[LDA] TaNbC₂ (R3̄m), biaxial ε∥ = +2.25%, (0001) plane: cell length a = 3.189 angstrom, cell length c = 15.04 angstrom, mass density = 11.20 g/cm^3, mean nearest-neighbour distance = 2.223 angstrom, smallest first-neighbour distance of carbon = 2.219 angstrom, longest C–neighbour distance in the first coordination sphere = 2.236 angstrom
[PBEsol] GeSe, sheet, +3% biaxial strain in its plane: E_vac − E_VBM = 5.03 eV
[GFN1-xTB (tight binding)] Pb₄SnSe₅ (I4/mmm), biaxial ε∥ = -2%, (001) plane: volume per atom = 24.2 A^3/atom
[PBE] C (Fd-3m), +1% biaxial strain in the (111) plane: lowest optical phonon frequency at Γ (imaginary shown as negative) = 1262 1/cm
[HSE06@PBE] GeSb₂Se₂Te₂, sheet, +0.75% uniaxial strain along the shortest lattice vector: calculated minimum direct band gap = 1.004 eV
[PBEsol] EuIn2Al2 (Imm2): maximum local spin moment = 6.798 Bohr magnetons
[LDA] Ca₂BiNbO₆ (Pmm2) (remark: doubtful: it includes the strain energy of another functional's geometry): ΔHf = -2.68 eV per atom
[LDA] IrCuAl (Fmmm) (remark: doubtful: it includes the strain energy of another functional's geometry): ΔHf = -0.04 eV per atom
[PBEsol] Sn4S3Se (Cmmm), +1.5% biaxial strain in the (001) plane: cell length a = 8.313 angstrom, b-axis length = 11.76 angstrom, cell length c = 4.053 angstrom, mass density = 5.447 g/cm^3, mean nearest-neighbour distance = 2.892 angstrom, smallest first-neighbour distance of sulfur = 2.860 angstrom
[Buckingham (force field)] TiO₂ (P3₂21), biaxial ε∥ = -0.8%, (0001) plane: lowest optical phonon frequency at Γ (imaginary shown as negative) = 52.92 1/cm
[PBEsol] ScTiCo₄ (F4̄3m): DOS within ~0.2 eV of EF = 1.076 states/eV per atom
[r2SCAN] Ru₂CB (R3̄m): volume per atom = 10.1 A^3/atom